Calculated properties

crystal	symmetry	case	method	remark	result
AgCu2Au	P3m1	(10-10) biaxial strain, ε = +1.2%	PBEsol	-	density of states within about 0.2 eV of the Fermi level 0.297 states/eV per atom; mean Fermi velocity 11.06 10⁵ m/s
HfZrSe2Te2	-	sheet, +6% uniaxial strain along a shortest lattice vector	PBE	-	electron affinity 5.00 eV
AgCu2Al	P-6m2	-	PBEsol	-	resistivity times mean free path, ρλ (along c) 11.75 10⁻¹⁶ Ω m²
ordered Si0.5Ge0.5	R-3m	-	HSE06	-	calculated smallest direct gap 1.218 eV
ordered Cd0.5Hg0.5MnS2	P3m1	with the lattice vectors of CdHgZn2S4	optB88-vdW	-	net magnetic moment 1.25 μB per atom
MgCo6Si6	P6/mmm	-	MACE-MPA-0 (machine-learned potential)	-	formation energy -0.42 eV per atom
Ti3SeS2	Cm	-1.6% uniaxial strain along [100]	PBEsol	doubtful	density of states within about 0.2 eV of the Fermi level 0.192 states/eV per atom
IrPdGe	P63/mmc	-	MACE-MPA-0 (machine-learned potential)	-	elastic constant C11 216.0 GPa; elastic constant C12 306.6 GPa; elastic constant C13 153.7 GPa; elastic constant C33 349.6 GPa; elastic constant C44 43.36 GPa
selenium disulfide (SeS2)	C2	under an applied pressure of 2 GPa	PBE+D3(BJ)	doubtful	mean electron effective mass 0.25 electron masses
PtNiGeSi	P21	-	LDA	-	density of states within about 0.2 eV of the Fermi level 0.384 states/eV per atom
ordered PbZr0.6Hf0.4O3	R3m	-	PBE	doubtful	hole mass (harmonic mean over directions) 0.944 m_e
ZnScAlO4	Imma	with the lattice vectors of ZnGaAlO4	PBEsol	-	shear modulus (Hill average) 85.15 GPa; Young's modulus (Hill average) 227.7 GPa; Poisson's ratio (Hill average) 0.337; longitudinal speed of sound in a polycrystal 8.474 km/s; transverse speed of sound in a polycrystal 4.203 km/s
MgPb2Se2Te	Imm2	(010) biaxial strain, ε = -0.75%	PBEsol	-	lattice constant a 4.180 Å; lattice constant b 6.179 Å; lattice constant c 12.71 Å; density 7.330 g/cm³; mean distance to the nearest neighbour 2.865 Å; shortest distance from Pb to its first shell of neighbours 2.938 Å
YSc2InN4	I-4m2	[110] axis strained uniaxially by -1.6%	PBEsol	-	lattice constant a 4.598 Å; lattice constant c 9.281 Å; density 5.919 g/cm³; mean distance to the nearest neighbour 2.242 Å; shortest distance from Y to its first shell of neighbours 2.302 Å; longest distance from Y to its first shell of neighbours 2.399 Å
ordered InTe0.25Se0.5S0.25	P3m1	-	PBE0@PBE	-	calculated band gap 1.57 eV
ordered Sn0.5Ge0.5Si2P4	Pm	-	PBE	-	mean distance from the P site to its first shell of neighbours 2.344 Å